Computed values

With SCAN, we obtain for a neutral As vacancy in Ga3AlP3As [Pmm2] (32-atom cell) a total spin magnetic moment of the cell of 0.926 μB and a max. atomic spin moment ms of 0.113 μB.

Calculations on the point defect Pd_{Ni} in Ca2NiN2 [I4/mmm] (1 out of 6) with DFT-r2SCAN (remark: doubtful: two programs disagree under PBEsol) yield a total spin magnetic moment of the cell of 2 μB.

With DFT-r2SCAN, we obtain for the point defect Pt_{i}^0 in Sr3NiPtO6 [R-3c] (cell size N_atoms = 44) a total spin magnetic moment of the cell of 8 μB and a max. atomic spin moment ms of 1.645 μB.

With DFT-PBEsol, we obtain for Si substituting for Al in MnAlF5 [Cmcm] (1 in 6) (remark: doubtful: the moment doesn't fit the electron count, so bands are partly filled on this k-mesh) a total spin magnetic moment of the cell of 29.11 μB and a max. atomic spin moment ms of 4.166 μB.

Calculations on the point defect Ir_{Zn} in ZnSe (1 out of 16) with DFT-PBEsol yield a total spin magnetic moment of the cell of 3 μB and a max. atomic spin moment ms of 1.358 μB.

Calculations on the point defect Cu_{i}^0 in KBaVF6 [P3m1] (cell size N_atoms = 27) with WC yield a total spin magnetic moment of the cell of 7 μB and a max. atomic spin moment ms of 2.234 μB.

With BEEF-vdW, we obtain for Cu substituting for Pb in PbZrO3 [Imma] (1 in 8) (remark: doubtful: the moment doesn't fit the electron count, so bands are partly filled on this k-mesh) a total spin magnetic moment of the cell of 0.818 μB and a max. atomic spin moment ms of 0.444 μB.

With r2SCAN+D3(BJ), we obtain for the point defect As_{Ge} in CaMgGe [P4/nmm] (1 out of 8) (remark: doubtful: the moment doesn't fit the electron count, so bands are partly filled on this k-mesh) a total spin magnetic moment of the cell of 0.853 μB and a max. atomic spin moment ms of 0.050 μB.

Calculations on the point defect Mg_{Bi} in CoBiAsO5 [P-1] (1 out of 4) with DFT-r2SCAN yield a total spin magnetic moment of the cell of 13 μB and a max. atomic spin moment ms of 2.800 μB.

With DFT-r2SCAN, we obtain for the point defect Se_{Br} (site 1 of 3) in MoBr4 [C2/m] (1 out of 24) a total spin magnetic moment of the cell of 5 μB and a max. atomic spin moment ms of 0.821 μB.

Calculations on the point defect La_{Sr} in Sr2ZrMnO6 [Fm-3m] (1 out of 8) with vdW-DF-C09 (remark: not the ground state) yield a total spin magnetic moment of the cell of 11 μB and a max. atomic spin moment ms of 2.383 μB.

With SCAN, we obtain for a vanadium atom occupying a Ge lattice site in alpha-quartz GeO2 (1 out of 9) a total spin magnetic moment of the cell of 1 μB and a max. atomic spin moment ms of 0.922 μB.